Simulation summary

With PBE0, we obtain for monoclinic Ba2CN2BrI (Cm) a calculated lowest direct band-gap energy E_dir of 5.865 eV.
With DFT-PBEsol, we obtain for tetragonal Mn2GeSiAs4 (I-4) (remark: not the ground state) a heat of formation of 0.13 eV per atom.
Calculations on orthorhombic Pt-Al compound PtAl7 (Fmmm) with DFT-r2SCAN yield an intrinsic resistivity at 300 K of 10.4 micro-ohm cm.
Calculations on 3C-SiC (F-43m) (+2.25% shear strain between [110] and [001]) with Vashishta (force field) yield an E_strain of 2.237 meV atom⁻¹ and a τ of 3.075 GPa.